formula  system  functional  remark  C 1s binding energy shift vs. gas-phase acetylacetone (reference C bonded to O and 2 C, bond lengths to non-H atoms 1.25, 1.43 and 1.50 Å) [eV]
dried amorphous SiO2, with strained, exposed Si and 1.4 free OH per nm²  C atom (in C5H7O2; bonded to O and 2 C; one of 2 alike) of reacted acetylacetone (enol) (split into C5H7O2 (on Si) and H (on O)), coverage 0.69 per nm²  PBEsol ΔSCF on r²SCAN+rVV10 geometries  not checked against measurements; one small patch, and a learned potential made the glass; the surface is metastable, as it has a lower form; other products may be lower; less sure, as electrons probably drifted into a level that the hole pulls down  0.65